DFT results

compound	symmetry	case	functional	remark	result
Ti2N2O	Cc	N-site C (C(N)) (site 1 of 2), dopant: C, 25%	DFT-r2SCAN	-	total magnetization of the cell 1 Bohr magnetons; largest on-site spin moment 0.320 Bohr magnetons
GeBiSb3Se7	P3m1	Sb-site Ti (Ti(Sb)) (site 2 of 3), 1 in every 12 substituted	r²SCAN+rVV10	-	total magnetization of the cell 0.997 Bohr magnetons; largest on-site spin moment 0.879 Bohr magnetons
ordered In0.5Al0.5N	I-42d	neutral Al vacancy defect (v(Al)), calculated in a cell of 32 atoms	DFT-PBEsol	-	total magnetization of the cell 3 Bohr magnetons; largest on-site spin moment 0.444 Bohr magnetons
ScB7N8	Cm	neutral N vacancy defect (v(N)) (site 4 of 8), calculated in a cell of 48 atoms	DFT-PBE	doubtful	total magnetization of the cell 1 Bohr magnetons
Li6ZnCl8	Fm-3m	neutral F in an interstitial position (F(i)), calculated in a cell of 30 atoms	PBEsol+D3	-	total magnetization of the cell 1 Bohr magnetons; largest on-site spin moment 0.243 Bohr magnetons
ordered Hf0.25Zr0.75O2	Amm2	O-site N (N(O)) (site 1 of 6), dopant: N, 12.5%	DFT-PBE	-	total magnetization of the cell 1 Bohr magnetons; largest on-site spin moment 0.531 Bohr magnetons
In3AlP3Sb	Amm2	neutral In-on-Sb antisite, 32-atom cell	DFT-PBE	doubtful	total magnetization of the cell 0.444 Bohr magnetons; largest on-site spin moment 0.053 Bohr magnetons
InGaAl2N4	P-42m	neutral N interstitial, 32-atom cell	DFT (LDA)	-	total magnetization of the cell 1 Bohr magnetons; largest on-site spin moment 0.212 Bohr magnetons
LaGdO3	P3m1	neutral La antisite on the Gd site (La(Gd)), biaxially strained by +1% in the (0001) plane, cell of 30 atoms	DFT-PBE	-	total magnetization of the cell 35 Bohr magnetons; largest on-site spin moment 6.774 Bohr magnetons
ordered Hf0.25Zr0.25Ti0.5O2	Pm	O-site P (P(O)) (site 7 of 8), 1 in every 16 substituted	DFT-r2SCAN	-	total magnetization of the cell 1 Bohr magnetons; largest on-site spin moment 0.358 Bohr magnetons
BVS4	I-4	vanadium-site Ge (Ge(V)), 1 in every 5 substituted	DFT-PBEsol	-	total magnetization of the cell 0.999 Bohr magnetons; largest on-site spin moment 0.054 Bohr magnetons
MgNiTi2O6	R3	neutral Ti-on-Ni antisite, 40-atom cell	mBJ	-	total magnetization of the cell 8 Bohr magnetons; largest on-site spin moment 1.782 Bohr magnetons